Calculated properties

At the vdW-DF2 level, W(CO)<sub>6</sub> on the bare copper (111) surface (coverage 1.14 per nm², reacted: split into WC5O5 (on Cu) and CO (on Cu), 1 W-C bond opened) (remark: the same calculation in r2SCAN+rVV10 missed its lab check; other products may be lower) shows a ΔE<sub>ads</sub>, reactive, from the gas phase (exothermic < 0) of -0.20 eV.
According to vdW-DF2, ethyl mercaptan adsorbed on a bare RuO<sub>2</sub>(110) surface (coverage 0.85 per nm², reacted: split into C2H5S (on Ru) and H (on O), 1 S-H bond opened) (remark: the same calculation in r2SCAN+rVV10 missed its lab check; other products may be lower) has a ΔE<sub>ads</sub>, reactive, from the gas phase (exothermic < 0) of -1.93 eV.
At the RPBE-D3//r2SCAN+rVV10 level, AlMe2Cl adsorbed on bare monoclinic WO3(001) (coverage 0.92 per nm², reacted: split into AlCH3Cl (on O and W) and CH3 (on O), 1 Al-C bond opened) (remark: not checked against measurements; electrons probably enter the slab's conduction band, so it's sensitive to the cell and method; counts from the monomer, though the vapour can be largely dimers; other products may be lower) shows a ΔE<sub>ads</sub>, reactive, from the gas phase (exothermic < 0) of -1.56 eV.
According to ωB97M-V//r2SCAN+rVV10, Si(100)-(2×1) with one F on each dimer atom and adsorbed SiH<sub>3</sub>(NiPr<sub>2</sub>) (coverage 0.85 per nm², reacted: split into SiC6H16NF (with F from the surface, unbound) and H (on Si), 1 Si-H bond opened) (remark: not checked against measurements; other products may be lower) has a ΔE<sub>ads</sub>, reactive, from the gas phase (exothermic < 0) of -1.37 eV.
According to r2SCAN+rVV10, the CF<sub>2</sub>/β-Mo<sub>2</sub>N(001) adsorption system, bare surface (coverage 0.69 per nm², reacted: split into CF (on Mo) and F (on Mo), 1 C-F bond opened) (remark: this method missed its lab check; the surface is metastable, as it has a lower form; other products may be lower) has a ΔE<sub>ads</sub>, reactive, from the gas phase (exothermic < 0) of -5.09 eV.
At the r2SCAN+rVV10 level, SiH<sub>2</sub>Cl<sub>2</sub> on the bare aluminum (111) surface (coverage 0.91 per nm², reacted: split into SiH2Cl (on Al) and Cl (on Al), 1 Si-Cl bond opened) (remark: this method missed its lab check; other products may be lower) shows a ΔE<sub>ads</sub>, reactive, from the gas phase (exothermic < 0) of -0.82 eV.
At the RPBE-D3//r2SCAN+rVV10 level, atomic F adsorbed on amorphous SiO2 with 2.1 OSiMe3 and 2.1 OH per nm² (coverage 0.69 per nm², reacted: on 1 Si, CH3 came loose from the slab, and in the surface 1 Si-C bond opened) (remark: not checked against measurements; one small patch, and a learned potential made the glass; the surface is metastable, as it has a lower form; other products may be lower) shows a ΔE<sub>ads</sub>, reactive, from the gas phase (exothermic < 0) of -3.05 eV.
According to rev-vdW-DF2//r2SCAN+rVV10, SiMe2(NMe2)2 adsorbed on bare α-Al2O3(0001) (coverage 0.73 per nm², reacted: split into SiC4H12N (on Al and O) and C2H6N (on Al), 1 Si-N bond opened) (remark: not checked against measurements; other products may be lower) has a ΔE<sub>ads</sub>, reactive, from the gas phase (exothermic < 0) of -2.40 eV.
At the r2SCAN+rVV10 level, Ga(NMe2)3 adsorbed on hydroxylated β-Ga2O3(010), with 5.8 terminal OH and 5.8 bridging OH per nm² (coverage 0.73 per nm², reacted: GaC6H19N3 (with H from the surface, on Ga and O)) (remark: not checked against measurements; counts from the monomer, though the vapour can be largely dimers; other products may be lower) shows a ΔE<sub>ads</sub>, reactive, from the gas phase (exothermic < 0) of -2.68 eV.
According to rev-vdW-DF2, GaCl<sub>3</sub> on the bare rhodium (111) surface (coverage 1.01 per nm², reacted: split into GaCl (on Rh) and 2 × Cl (on Rh), 2 Ga-Cl bonds opened) (remark: the same calculation in r2SCAN+rVV10 missed its lab check; counts from the monomer, though the vapour can be largely dimers; other products may be lower) has a ΔE<sub>ads</sub>, reactive, from the gas phase (exothermic < 0) of -3.39 eV.
According to r2SCAN+rVV10, F<sub>2</sub> on an AlN(0001) slab with NH<sub>2</sub> on three out of four top Al atoms and NH<sub>3</sub> on the others (coverage 1.00 per nm², reacted: split into HF (with H from the surface, unbound) and F (on Al), 1 F-F bond opened) (remark: not checked against measurements; the slab has an unscreened polarization field) has a ΔE<sub>ads</sub>, reactive, from the gas phase (exothermic < 0) of -5.43 eV.
At the r2SCAN+rVV10 level, SiCl<sub>4</sub> on Ge(100)-(2×1) where every dimer carries one OH on one atom and one H on the other, the OH always on the same side of the row (coverage 0.78 per nm², reacted: split into SiOHCl3 (with OH from the surface, unbound) and Cl (on Ge), 1 Si-Cl bond opened) (remark: not checked against measurements; other products may be lower) shows a ΔE<sub>ads</sub>, reactive, from the gas phase (exothermic < 0) of -1.51 eV.
At the ωB97M-V//r2SCAN+rVV10 level, the CHF<sub>3</sub>/β-Si<sub>3</sub>N<sub>4</sub>(0001) adsorption system, bare surface (coverage 0.67 per nm², reacted: split into CHF (on N) and 2 × F (on Si), 2 C-F bonds opened) (remark: not checked against measurements; the surface is metastable, as it has a lower form; other products may be lower) shows a ΔE<sub>ads</sub>, reactive, from the gas phase (exothermic < 0) of -5.31 eV.
At the r2SCAN+rVV10 level, SiH3(NMe2) adsorbed on bare TiN(111), ending in Ti (coverage 1.08 per nm², reacted: split into SiC2H6N (on Ti) and 3 × H (on Ti), 2 Si-H and 1 C-H bonds opened) (remark: this method missed its lab check; the slab's magnetism is unchecked; the slab's magnetism is probably much exaggerated; other products may be lower) shows a ΔE<sub>ads</sub>, reactive, from the gas phase (exothermic < 0) of -6.51 eV.
At the RPBE level, H<sub>2</sub>O on the bare molybdenum (110) surface (coverage 0.89 per nm², reacted: split into OH (on Mo) and H (on Mo), 1 O-H bond opened) (remark: the same calculation in r2SCAN+rVV10 missed its lab check; other products may be lower) shows a ΔE<sub>ads</sub>, reactive, from the gas phase (exothermic < 0) of -1.46 eV.
According to RPBE-D3//r2SCAN+rVV10, SiH3(NMe2) adsorbed on fluorinated bixbyite In2O3(111), with 3.4 bridging F per nm² (coverage 0.56 per nm², reacted: split into SiC2H8N (on In and O) and H (on O), 1 Si-H bond opened) (remark: not checked against measurements; electrons probably enter the slab's conduction band, so it's sensitive to the cell and method; other products may be lower) has a ΔE<sub>ads</sub>, reactive, from the gas phase (exothermic < 0) of -1.70 eV.
At the r2SCAN+rVV10 level, MeOH adsorbed on amorphous InGaZnO4 with 6.9 OH per nm² (coverage 0.86 per nm², reacted: split into CH3O (on Ga) and H (on O), 1 O-H bond opened) (remark: not checked against measurements; one small patch, and a learned potential made the glass; the surface is metastable, as it has a lower form; other products may be lower) shows a ΔE<sub>ads</sub>, reactive, from the gas phase (exothermic < 0) of -1.23 eV.
At the RPBE-D3//r2SCAN+rVV10 level, AlMe2(OiPr) adsorbed on bare rutile TiO2(110) (coverage 0.87 per nm², reacted: split into AlC4H10O (on O and Ti) and CH3 (on Ti), 1 Al-C bond opened) (remark: not checked against measurements; depends on the slab's thickness; counts from the monomer, though the vapour can be largely dimers; other products may be lower) shows a ΔE<sub>ads</sub>, reactive, from the gas phase (exothermic < 0) of -2.57 eV.
According to RPBE-D3//r2SCAN+rVV10, SiMe3Cl adsorbed on bare rutile SnO2(110) (coverage 0.78 per nm², reacted: split into SiC3H9 (on O) and Cl (on Sn), 1 Si-Cl bond opened) (remark: not checked against measurements; depends on the slab's thickness; other products may be lower) has a ΔE<sub>ads</sub>, reactive, from the gas phase (exothermic < 0) of -2.07 eV.
At the r2SCAN+rVV10 level, SiHCl<sub>3</sub> adsorbed on the clean RuAl(110) surface (coverage 1.00 per nm², reacted: split into SiCl2 (on Ru), H (on Ru) and Cl (on Al and Ru), 1 Si-H and 1 Si-Cl bonds opened) (remark: this method missed its lab check; other products may be lower) shows a ΔE<sub>ads</sub>, reactive, from the gas phase (exothermic < 0) of -3.54 eV.
According to r2SCAN+rVV10, OH adsorbed on diamond(100)-(2×1) with one H on each dimer atom (coverage 0.99 per nm², reacted: OH2 (with H from the surface, unbound)) (remark: not checked against measurements) has a ΔE<sub>ads</sub>, reactive, from the gas phase (exothermic < 0) of -1.04 eV.
At the rev-vdW-DF2 level, SiH3N(CH3)2/Ta(110) (clean surface) (coverage 0.81 per nm², reacted: split into SiC2H6N (on Ta) and 3 × H (on Ta), 2 Si-H and 1 C-H bonds opened) (remark: the same calculation in r2SCAN+rVV10 missed its lab check; other products may be lower) shows a ΔE<sub>ads</sub>, reactive, from the gas phase (exothermic < 0) of -4.76 eV.
At the rev-vdW-DF2//r2SCAN+rVV10 level, SiCl4 adsorbed on GaN(10-10), with one F on each top Ga and one H on each top N (coverage 1.01 per nm², reacted: split into SiFCl3 (with F from the surface, unbound) and Cl (on Ga), 1 Si-Cl bond opened) (remark: not checked against measurements; other products may be lower) shows a ΔE<sub>ads</sub>, reactive, from the gas phase (exothermic < 0) of -1.23 eV.
According to rev-vdW-DF2, SO<sub>2</sub> adsorbate on a clean TiSi<sub>2</sub>(001) substrate (C54 phase) (coverage 0.64 per nm², reacted: split into 2 × O (on Si and Ti) and S (on Si and Ti), 2 S-O bonds opened) (remark: not checked against measurements; the thin slab distorts; the surface is metastable, as it has a lower form; other products may be lower) has a ΔE<sub>ads</sub>, reactive, from the gas phase (exothermic < 0) of -6.67 eV.